Calculated properties

Calculations on tetragonal YLuV2O8 (space group #82) with r2SCAN yield a V/N of 11.6 Å^3/atom.
Calculations on trigonal Ba3Ag2Cd2As4 (space group #164) with PBEsol yield a V/N of 26.7 Å^3/atom.